{"compound": "CaCrO4", "space_group": "I41/amd", "system": "electrons", "method": "HSE06 + spin-orbit coupling", "900 K Seebeck coefficient when doped to 1e+18 carriers per cubic centimeter [μV K⁻¹]": -679, "900 K Seebeck coefficient when doped to 1e+19 carriers per cubic centimeter [μV K⁻¹]": -481, "900 K Seebeck coefficient when doped to 1e+20 carriers per cubic centimeter [μV K⁻¹]": -287, "900 K Seebeck coefficient when doped to 1e+21 carriers per cubic centimeter [μV K⁻¹]": -119}
{"compound": "LaCuS2", "space_group": "P21/c", "system": "electrons", "method": "r²SCAN + spin-orbit coupling", "900 K Seebeck coefficient when doped to 1e+18 carriers per cubic centimeter [μV K⁻¹]": -680, "900 K Seebeck coefficient when doped to 1e+19 carriers per cubic centimeter [μV K⁻¹]": -483, "900 K Seebeck coefficient when doped to 1e+20 carriers per cubic centimeter [μV K⁻¹]": -294, "900 K Seebeck coefficient when doped to 1e+21 carriers per cubic centimeter [μV K⁻¹]": -137}
{"compound": "ZnAl₄As₄Se", "space_group": "R3m", "system": "electron transport", "method": "r²SCAN + spin-orbit coupling", "900 K Seebeck coefficient when doped to 1e+18 carriers per cubic centimeter [μV K⁻¹]": -616, "900 K Seebeck coefficient when doped to 1e+19 carriers per cubic centimeter [μV K⁻¹]": -419, "900 K Seebeck coefficient when doped to 1e+20 carriers per cubic centimeter [μV K⁻¹]": -227, "900 K Seebeck coefficient when doped to 1e+21 carriers per cubic centimeter [μV K⁻¹]": -78}
{"compound": "Li4Ba3Sb4", "space_group": "Immm", "system": "holes", "method": "r²SCAN + spin-orbit coupling", "remark": "The undoped crystal's own electrons and holes change the coefficient by 10 μV/K or more up to 10²⁰ per cm³ at 300 K, up to 10²⁰ at 600 K and up to 10²⁰ at 900 K, and the second set's often at heavier doping and lower temperature too. Those values, of which some even have their sign reversed, hang on the overlap, and on giving electrons and holes the same relaxation time. r2SCAN can close a real gap. HSE06 gives these bands a gap of 0.02 eV", "900 K Seebeck coefficient when doped to 1e+18 carriers per cubic centimeter [μV K⁻¹]": -3, "900 K Seebeck coefficient when doped to 1e+19 carriers per cubic centimeter [μV K⁻¹]": -1, "900 K Seebeck coefficient when doped to 1e+20 carriers per cubic centimeter [μV K⁻¹]": 22, "900 K Seebeck coefficient when doped to 1e+21 carriers per cubic centimeter [μV K⁻¹]": 52}
{"compound": "PtSnSe4", "space_group": "P2/m", "system": "electrons", "method": "r²SCAN + spin-orbit coupling", "remark": "The undoped crystal's own electrons and holes change the coefficient by 10 μV/K or more up to 10¹⁸ per cm³ at 600 K and up to 10¹⁹ at 900 K, and the second set's often at heavier doping and lower temperature too. Those values hang on the gap, and on giving electrons and holes the same relaxation time. r2SCAN usually makes a gap too narrow. HSE06 gives these bands a gap of 0.86 eV", "900 K Seebeck coefficient when doped to 1e+18 carriers per cubic centimeter [μV K⁻¹]": -43, "900 K Seebeck coefficient when doped to 1e+19 carriers per cubic centimeter [μV K⁻¹]": -248, "900 K Seebeck coefficient when doped to 1e+20 carriers per cubic centimeter [μV K⁻¹]": -345, "900 K Seebeck coefficient when doped to 1e+21 carriers per cubic centimeter [μV K⁻¹]": -162}
{"compound": "CuGaTeSe", "space_group": "I2₁2₁2₁", "system": "valence-band holes", "method": "r²SCAN + spin-orbit coupling", "remark": "The undoped crystal's own electrons and holes change the coefficient by 10 μV/K or more up to 10¹⁸ per cm³ at 600 K and up to 10¹⁹ at 900 K, and the second set's often at heavier doping and lower temperature too. Those values, of which some even have their sign reversed, hang on the gap, and on giving electrons and holes the same relaxation time. r2SCAN usually makes a gap too narrow. HSE06 gives these bands a gap of 1.09 eV", "900 K Seebeck coefficient when doped to 1e+18 carriers per cubic centimeter [μV K⁻¹]": -79, "900 K Seebeck coefficient when doped to 1e+19 carriers per cubic centimeter [μV K⁻¹]": 396, "900 K Seebeck coefficient when doped to 1e+20 carriers per cubic centimeter [μV K⁻¹]": 272, "900 K Seebeck coefficient when doped to 1e+21 carriers per cubic centimeter [μV K⁻¹]": 131}
{"compound": "Zr₃N₄", "space_group": "Fd3̄m", "system": "electron transport", "method": "HSE06 + spin-orbit coupling", "900 K Seebeck coefficient when doped to 1e+18 carriers per cubic centimeter [μV K⁻¹]": -571, "900 K Seebeck coefficient when doped to 1e+19 carriers per cubic centimeter [μV K⁻¹]": -374, "900 K Seebeck coefficient when doped to 1e+20 carriers per cubic centimeter [μV K⁻¹]": -188}
{"compound": "AgIn₃As₂S₂", "space_group": "P4̄m2", "system": "electron transport", "method": "HSE06 + spin-orbit coupling", "900 K Seebeck coefficient when doped to 1e+18 carriers per cubic centimeter [μV K⁻¹]": -309, "900 K Seebeck coefficient when doped to 1e+19 carriers per cubic centimeter [μV K⁻¹]": -155}
{"compound": "eitelite Na₂Mg(CO₃)₂", "system": "valence-band holes", "method": "HSE06 + spin-orbit coupling", "remark": "The holes are so heavy that they may hop rather than move in bands, which the calculation assumes", "900 K Seebeck coefficient when doped to 1e+18 carriers per cubic centimeter [μV K⁻¹]": 882, "900 K Seebeck coefficient when doped to 1e+19 carriers per cubic centimeter [μV K⁻¹]": 684, "900 K Seebeck coefficient when doped to 1e+20 carriers per cubic centimeter [μV K⁻¹]": 486, "900 K Seebeck coefficient when doped to 1e+21 carriers per cubic centimeter [μV K⁻¹]": 286}
{"compound": "LaAlGe", "space_group": "I41md", "system": "holes", "method": "HSE06 + spin-orbit coupling", "900 K Seebeck coefficient when doped to 1e+18 carriers per cubic centimeter [μV K⁻¹]": 7, "900 K Seebeck coefficient when doped to 1e+19 carriers per cubic centimeter [μV K⁻¹]": 8, "900 K Seebeck coefficient when doped to 1e+20 carriers per cubic centimeter [μV K⁻¹]": 24, "900 K Seebeck coefficient when doped to 1e+21 carriers per cubic centimeter [μV K⁻¹]": 72}
{"compound": "WO₂(SeO₃)", "space_group": "Cc", "system": "electron transport", "method": "r²SCAN + spin-orbit coupling", "900 K Seebeck coefficient when doped to 1e+18 carriers per cubic centimeter [μV K⁻¹]": -817, "900 K Seebeck coefficient when doped to 1e+19 carriers per cubic centimeter [μV K⁻¹]": -618, "900 K Seebeck coefficient when doped to 1e+20 carriers per cubic centimeter [μV K⁻¹]": -419, "900 K Seebeck coefficient when doped to 1e+21 carriers per cubic centimeter [μV K⁻¹]": -216}
{"compound": "ordered MoSe₀.₅S₁.₅", "space_group": "P3m1", "system": "valence-band holes", "method": "r²SCAN + spin-orbit coupling", "remark": "The undoped crystal's own electrons and holes change the coefficient by 10 μV/K or more up to 10¹⁹ per cm³ at 900 K, and the second set's often at heavier doping and lower temperature too. Those values hang on the gap, and on giving electrons and holes the same relaxation time. r2SCAN usually makes a gap too narrow. HSE06 gives these bands a gap of 1.16 eV", "900 K Seebeck coefficient when doped to 1e+18 carriers per cubic centimeter [μV K⁻¹]": 141, "900 K Seebeck coefficient when doped to 1e+19 carriers per cubic centimeter [μV K⁻¹]": 393, "900 K Seebeck coefficient when doped to 1e+20 carriers per cubic centimeter [μV K⁻¹]": 220, "900 K Seebeck coefficient when doped to 1e+21 carriers per cubic centimeter [μV K⁻¹]": 91}
{"compound": "BaAg2GeSe4", "space_group": "I222", "system": "holes", "method": "r²SCAN + spin-orbit coupling", "remark": "The undoped crystal's own electrons and holes change the coefficient by 10 μV/K or more up to 10¹⁸ per cm³ at 600 K and up to 10¹⁹ at 900 K, and the second set's often at heavier doping and lower temperature too. Those values hang on the gap, and on giving electrons and holes the same relaxation time. r2SCAN usually makes a gap too narrow. HSE06 gives these bands a gap of 0.93 eV", "900 K Seebeck coefficient when doped to 1e+18 carriers per cubic centimeter [μV K⁻¹]": 69, "900 K Seebeck coefficient when doped to 1e+19 carriers per cubic centimeter [μV K⁻¹]": 270, "900 K Seebeck coefficient when doped to 1e+20 carriers per cubic centimeter [μV K⁻¹]": 146}
{"compound": "La2H5", "space_group": "I41/amd", "system": "electrons", "method": "HSE06 + spin-orbit coupling", "900 K Seebeck coefficient when doped to 1e+18 carriers per cubic centimeter [μV K⁻¹]": -12, "900 K Seebeck coefficient when doped to 1e+19 carriers per cubic centimeter [μV K⁻¹]": -12, "900 K Seebeck coefficient when doped to 1e+20 carriers per cubic centimeter [μV K⁻¹]": -12, "900 K Seebeck coefficient when doped to 1e+21 carriers per cubic centimeter [μV K⁻¹]": -16}
{"compound": "Na4SiO4", "space_group": "P-1", "system": "electrons", "method": "r²SCAN + spin-orbit coupling", "900 K Seebeck coefficient when doped to 1e+18 carriers per cubic centimeter [μV K⁻¹]": -542, "900 K Seebeck coefficient when doped to 1e+19 carriers per cubic centimeter [μV K⁻¹]": -345, "900 K Seebeck coefficient when doped to 1e+20 carriers per cubic centimeter [μV K⁻¹]": -162}
{"compound": "SmBi₂O₄Cl", "space_group": "P4/mmm", "system": "valence-band holes", "method": "r²SCAN + spin-orbit coupling", "900 K Seebeck coefficient when doped to 1e+18 carriers per cubic centimeter [μV K⁻¹]": 771, "900 K Seebeck coefficient when doped to 1e+19 carriers per cubic centimeter [μV K⁻¹]": 573, "900 K Seebeck coefficient when doped to 1e+20 carriers per cubic centimeter [μV K⁻¹]": 377, "900 K Seebeck coefficient when doped to 1e+21 carriers per cubic centimeter [μV K⁻¹]": 194}
{"compound": "monoclinic Cu₂SiS₃", "space_group": "Cc", "system": "electron transport", "method": "HSE06 + spin-orbit coupling", "900 K Seebeck coefficient when doped to 1e+18 carriers per cubic centimeter [μV K⁻¹]": -680, "900 K Seebeck coefficient when doped to 1e+19 carriers per cubic centimeter [μV K⁻¹]": -484, "900 K Seebeck coefficient when doped to 1e+20 carriers per cubic centimeter [μV K⁻¹]": -304, "900 K Seebeck coefficient when doped to 1e+21 carriers per cubic centimeter [μV K⁻¹]": -156}
{"compound": "Bi₂O₂(SO₄)", "space_group": "C2/c", "system": "valence-band holes", "method": "r²SCAN + spin-orbit coupling", "900 K Seebeck coefficient when doped to 1e+18 carriers per cubic centimeter [μV K⁻¹]": 751, "900 K Seebeck coefficient when doped to 1e+19 carriers per cubic centimeter [μV K⁻¹]": 553, "900 K Seebeck coefficient when doped to 1e+20 carriers per cubic centimeter [μV K⁻¹]": 356, "900 K Seebeck coefficient when doped to 1e+21 carriers per cubic centimeter [μV K⁻¹]": 168}
{"compound": "cubic SrTiO3", "space_group": "Pm-3m", "system": "holes", "method": "HSE06 + spin-orbit coupling", "900 K Seebeck coefficient when doped to 1e+18 carriers per cubic centimeter [μV K⁻¹]": 840, "900 K Seebeck coefficient when doped to 1e+19 carriers per cubic centimeter [μV K⁻¹]": 642, "900 K Seebeck coefficient when doped to 1e+20 carriers per cubic centimeter [μV K⁻¹]": 444, "900 K Seebeck coefficient when doped to 1e+21 carriers per cubic centimeter [μV K⁻¹]": 248}
{"compound": "ADP (NH₆PO₄)", "space_group": "I4̄2d", "system": "valence-band holes", "method": "r²SCAN + spin-orbit coupling", "remark": "The holes are so heavy that they may hop rather than move in bands, which the calculation assumes", "900 K Seebeck coefficient when doped to 1e+18 carriers per cubic centimeter [μV K⁻¹]": 888, "900 K Seebeck coefficient when doped to 1e+19 carriers per cubic centimeter [μV K⁻¹]": 690, "900 K Seebeck coefficient when doped to 1e+20 carriers per cubic centimeter [μV K⁻¹]": 492, "900 K Seebeck coefficient when doped to 1e+21 carriers per cubic centimeter [μV K⁻¹]": 292}
{"compound": "InNbO₄", "space_group": "Pnc2", "system": "electron transport", "method": "r²SCAN + spin-orbit coupling", "900 K Seebeck coefficient when doped to 1e+18 carriers per cubic centimeter [μV K⁻¹]": -838, "900 K Seebeck coefficient when doped to 1e+19 carriers per cubic centimeter [μV K⁻¹]": -640, "900 K Seebeck coefficient when doped to 1e+20 carriers per cubic centimeter [μV K⁻¹]": -441, "900 K Seebeck coefficient when doped to 1e+21 carriers per cubic centimeter [μV K⁻¹]": -242}
{"compound": "GaP", "system": "electron transport", "method": "HSE06 + spin-orbit coupling", "900 K Seebeck coefficient when doped to 1e+18 carriers per cubic centimeter [μV K⁻¹]": -679, "900 K Seebeck coefficient when doped to 1e+19 carriers per cubic centimeter [μV K⁻¹]": -482, "900 K Seebeck coefficient when doped to 1e+20 carriers per cubic centimeter [μV K⁻¹]": -289, "900 K Seebeck coefficient when doped to 1e+21 carriers per cubic centimeter [μV K⁻¹]": -137}
{"compound": "Ca3LaRhO6", "space_group": "R-3c", "system": "holes", "method": "HSE06 + spin-orbit coupling", "900 K Seebeck coefficient when doped to 1e+18 carriers per cubic centimeter [μV K⁻¹]": 802, "900 K Seebeck coefficient when doped to 1e+19 carriers per cubic centimeter [μV K⁻¹]": 604, "900 K Seebeck coefficient when doped to 1e+20 carriers per cubic centimeter [μV K⁻¹]": 405, "900 K Seebeck coefficient when doped to 1e+21 carriers per cubic centimeter [μV K⁻¹]": 206}
{"compound": "Ga₂Te₅", "space_group": "Cc", "system": "electron transport", "method": "HSE06 + spin-orbit coupling", "900 K Seebeck coefficient when doped to 1e+18 carriers per cubic centimeter [μV K⁻¹]": -610, "900 K Seebeck coefficient when doped to 1e+19 carriers per cubic centimeter [μV K⁻¹]": -448, "900 K Seebeck coefficient when doped to 1e+20 carriers per cubic centimeter [μV K⁻¹]": -250, "900 K Seebeck coefficient when doped to 1e+21 carriers per cubic centimeter [μV K⁻¹]": -69}